Simulation summary

CdMnTe2 (R3m, rhombohedral) / PET-OMat-S (machine-learned potential) (remark: not the ground state) / enthalpy of formation: -0.28 eV/atom
CsRbI2 (P-3m1) / PBE / enthalpy of formation: -1.63 eV/atom
YSc4N5 (C2/m, monoclinic) / PBE (remark: doubtful: it includes the strain energy of another functional's geometry) / enthalpy of formation: -2.06 eV/atom
GaTaCGe (P3m1) / MACE-MPA-0 (machine-learned potential) / enthalpy of formation: 0.20 eV/atom
MoSTe, freestanding sheet / PET-OMat-S (machine-learned potential) / enthalpy of formation: -0.53 eV/atom
Hf5Si3 (P63/mcm, hexagonal) / WC (remark: doubtful: it includes the strain energy of another functional's geometry) / enthalpy of formation: -0.78 eV/atom [expt.: formation enthalpy = -559 kJ/mol (298 K)]
MoVTe4 (P-6m2) / rev-vdW-DF2 / enthalpy of formation: -0.28 eV/atom
HfTi2TaSi4 (Pmmm) / optB86b-vdW (remark: doubtful: it includes the strain energy of another functional's geometry) / enthalpy of formation: -0.43 eV/atom
NbPb2InO6 (P4/mmm, tetragonal) / r2SCAN (remark: doubtful: it includes the strain energy of another functional's geometry) / enthalpy of formation: -1.92 eV/atom
NbBiSb2O10 (Pm, monoclinic) / SevenNet-l3i5 (machine-learned potential) / enthalpy of formation: -1.35 eV/atom
InGa2AlP4 (Pm) / PET-OMat-S (machine-learned potential) / enthalpy of formation: -0.40 eV/atom
NaNiGe2O6 (C2/c) / PBE+U / enthalpy of formation: -1.81 eV/atom
BiSnSbSe4 (I-4m2, tetragonal) / PBEsol / enthalpy of formation: -0.26 eV/atom
SrGeTeS6 (P312, trigonal) / LDA (remark: doubtful: it includes the strain energy of another functional's geometry) / enthalpy of formation: -0.49 eV/atom
Ga4NPAs2 (Amm2, orthorhombic), ordered, space group Imm2, 50% unlike pairs / PW91 (remark: doubtful: it includes the strain energy of another functional's geometry) / enthalpy of formation: -0.17 eV/atom
Ba2ZrTiO6 (Fm-3m) / r2SCAN / enthalpy of formation: -3.51 eV/atom
TiZrNbO6 (P3m1, trigonal) / MACE-MPA-0 (machine-learned potential) / enthalpy of formation: -2.94 eV/atom
Sn2NiCuAg4 (Pm, monoclinic) / MACE-MPA-0 (machine-learned potential) / enthalpy of formation: 0.04 eV/atom
Al3GaZn2O8 (R-3m, rhombohedral) / r2SCAN+D4 / enthalpy of formation: -2.76 eV/atom
SnSi2 (Fm-3m, cubic) / PBE / enthalpy of formation: 0.74 eV/atom
SnSi7C8 (P3m1, trigonal) / SevenNet-l3i5 (machine-learned potential) / enthalpy of formation: -0.06 eV/atom
CdMnSSe (Cm) / PBEsol / enthalpy of formation: -0.47 eV/atom
gallium monoselenide (I4/mcm, tetragonal) / r2SCAN / enthalpy of formation: -0.47 eV/atom [expt.: GaSe (phase not stated): formation enthalpy = -0.7587 eV/atom (298 K)]
TiZrSe4 (Cmmm, orthorhombic) / WC / enthalpy of formation: -1.13 eV/atom